Calculated properties

- In2CuMnS4 (I-42m), Zn substituting for In, 1 in 8: DFT-r2SCAN max. atomic spin moment ms 4.260 Bohr magnetons
- monoclinic Mn2Sn3O8 (C2/m): DFT-HSE06 magnetic moment per atom 0.77 μB per atom